First-principles data

m-hafnium oxide, pair made of a F interstitial and a H interstitial, charge +1, spin 1/2, about C1 symmetry, nucleus: O with 1 F at 2.12 Å, 3 Hf at 2.17 to 2.22 Å and 1 O at 2.23 Å, with the most spin by r2SCAN on HSE06 geometries → quadrupole coupling eQVzz/h of ¹⁷O -10.4 MHz, net spin on the atom (in its Voronoi cell) 0.669 electrons
alpha-quartz silica, pair made of a N substitutional on O and a Cu interstitial, charge +1, spin 1/2, about C1 symmetry, nucleus: O with 2 Si at 1.61 to 1.63 Å, 2.82 Å from the atom with the most spin by r2SCAN on HSE06 geometries → quadrupole coupling eQVzz/h of ¹⁷O -5.21 MHz, net spin on the atom (in its Voronoi cell) 0.006 electrons